* CdCuAgSiSe4 [I-4, tetragonal]: PBEsol (remark: doubtful: the gap is so narrow that the bands may be inverted) hole effective mass mh* harmonically averaged over directions 0.132 m_0
* CH7N7O4 [Pc, monoclinic]: HISS (remark: doubtful) hole effective mass mh* harmonically averaged over directions 4.360 m_0
* ordered Mg0.5Cd0.5TlF3 [P4/mmm, tetragonal]: PBEsol (remark: doubtful) hole effective mass mh* harmonically averaged over directions 0.860 m_0
* wadsleyite-type zinc silicate: r2SCAN hole effective mass mh* harmonically averaged over directions 1.238 m_0
* ordered Hf0.5Ti0.5NiSi [R3m, rhombohedral], -1% biaxial strain in the (0001) plane: PBEsol hole effective mass mh* harmonically averaged over directions 0.920 m_0, ΔE vs. the undeformed cell 3.226 meV atom⁻¹, half-trace of the in-plane stress tensor (compression negative) -3.421 GPa
* SnFeBiSrO6 [R3, rhombohedral]: PBEsol (remark: not the ground state; doubtful) hole effective mass mh* harmonically averaged over directions 1.305 m_0
* Sn2Ni2NbY [R3m, rhombohedral]: PBEsol hole effective mass mh* harmonically averaged over directions 0.819 m_0
* AgK5O2Se [P4/mmm, tetragonal]: r2SCAN (remark: doubtful) hole effective mass mh* harmonically averaged over directions 2.254 m_0
* C2H4P4 [Cc]: LDA hole effective mass mh* harmonically averaged over directions 1.481 m_0
* SrCuSeF [P4/nmm], +1.5% biaxial strain in the (001) plane, other dimensions held: PBEsol (remark: doubtful) hole effective mass mh* harmonically averaged over directions 0.617 m_0
* C16H2Br2F10N4 [P-1, triclinic], at 4 GPa: AM05 hole effective mass mh* harmonically averaged over directions 2.015 m_0
* C10H12N2 [P21/c, monoclinic], at 0.5 GPa: r²SCAN+D3(BJ) hole effective mass mh* harmonically averaged over directions 1.889 m_0
* Bi3O4I [P4/mmm]: PBEsol (remark: doubtful) hole effective mass mh* harmonically averaged over directions 2.761 m_0
* C34H44 [P-1]: BEEF-vdW (remark: doubtful) hole effective mass mh* harmonically averaged over directions 8.056 m_0
* ordered Mg0.6Hg0.4Se [I-4m2, tetragonal], -0.75% biaxial strain in the (001) plane: LDA hole effective mass mh* harmonically averaged over directions 0.281 m_0
* NbCs3O4 [Imm2, orthorhombic], +1.5% biaxial strain in the (001) plane, other dimensions held: HSE06 (remark: doubtful) hole effective mass mh* harmonically averaged over directions 5.543 m_0
* C32H22CuN8O4S4 [P1, triclinic], at 4 GPa: HSE06+D3(BJ) (remark: doubtful: the cell isn't fully relaxed) hole effective mass mh* harmonically averaged over directions 2.893 m_0, largest local spin magnetic moment μ_spin 0.454 μB
* InCl3 (indium(III) chloride), isolated sheet: PBEsol (remark: doubtful: two programs disagree under PBEsol) hole effective mass mh* harmonically averaged over directions 1.986 m_0
* SnMnLi2Se4 [I-4, tetragonal]: r2SCAN (remark: doubtful) hole effective mass mh* harmonically averaged over directions 0.850 m_0
* C6H8B2O4 [P-1, triclinic], -1.2% biaxial strain in the (010) plane: LDA (remark: doubtful) hole effective mass mh* harmonically averaged over directions 1.714 m_0
* scheelite-type potassium pertechnetate [I41/a, tetragonal], -0.8% biaxial strain in the (001) plane: PBEsol (remark: doubtful) hole effective mass mh* harmonically averaged over directions 4.764 m_0
* Rb2KI3Br6 [C2/m]: PBEsol+D3(BJ) (remark: doubtful) hole effective mass mh* harmonically averaged over directions 1.008 m_0
* NbTaO5 [Pm, monoclinic], +1.6% biaxial strain in the (001) plane: r2SCAN (remark: doubtful) hole effective mass mh* harmonically averaged over directions 2.174 m_0, ΔE vs. the undeformed cell 10.01 meV atom⁻¹
* C9H3F2NO2S [C2/c, monoclinic]: LDA (remark: doubtful) hole effective mass mh* harmonically averaged over directions 4.180 m_0
* TiAg2S3 [Cc, monoclinic]: PBEsol hole effective mass mh* harmonically averaged over directions 0.896 m_0
* ordered W0.75Mo0.25S2 [Imm2, orthorhombic], at 2 GPa: r²SCAN+D3(BJ) hole effective mass mh* harmonically averaged over directions 0.610 m_0
* ordered BaCd2Si1.5Ge0.5O7 [Pm, monoclinic]: r2SCAN (remark: doubtful) hole effective mass mh* harmonically averaged over directions 3.914 m_0
* PtZrS4 [P2/m, monoclinic], +1% uniaxial strain along [001], other dimensions held: r²SCAN+D3(BJ) (remark: doubtful) hole effective mass mh* harmonically averaged over directions 0.681 m_0
* Zn2KI5 [C2, monoclinic]: SCAN hole effective mass mh* harmonically averaged over directions 0.985 m_0
* zinc metasilicate ilmenite, +2% biaxial strain in the (10-10) plane, other dimensions held: SG4 (remark: doubtful) hole effective mass mh* harmonically averaged over directions 1.952 m_0
* B6NP5 [Pmm2, orthorhombic]: r2SCAN hole effective mass mh* harmonically averaged over directions 0.280 m_0, median of the optical transition energies 6.672 eV
* Hf2ZrSnS8 [P1], P1 order: N12 hole effective mass mh* harmonically averaged over directions 0.855 m_0